formula; space group; system; method; result
ZnCd2MgSb4; P2_1, no. 4; -; hybrid DFT (HSE06); net magnetic moment 0.00 μB per atom
ZnCa3SrSi7; P-6m2, no. 187; -; DFT (r2SCAN); "density 3.08 g/cm³; energy above competing phases 45 meV/atom; cohesive energy 3.94 eV/atom; states at Fermi level 0.41 per eV per atom"
HfLu6O11; Cmc2_1, no. 36; -; PBE0; formation energy -3.64 eV per atom
Sn6Fe6Hf; P6/mmm, no. 191; -; DFT (r2SCAN); formation energy 0.00 eV per atom
ScNb5C6; P4/mmm; (001) surface; DFT (r2SCAN); surface energy 1.51 J/m²
ordered Zr0.5Ti0.5; P-6m2, no. 187; -; DFT (r2SCAN); "density 5.64 g/cm³; energy above competing phases 100 meV/atom; cohesive energy 5.09 eV/atom; states at Fermi level 0.87 per eV per atom"
V3SbO10; P1, no. 1; gap: HSE06, wavelength: 248, period: 100, width: 27, height: 150; Meep, on r²SCAN+rVV10 with the gap of HSE06; "wire-grid extinction ratio at 248 nm 43.3 dB; wire-grid transmittance at 248 nm 49 %"
BeSnB2O6; R-3, no. 148; -; hybrid DFT (HSE06); net magnetic moment 0.00 μB per atom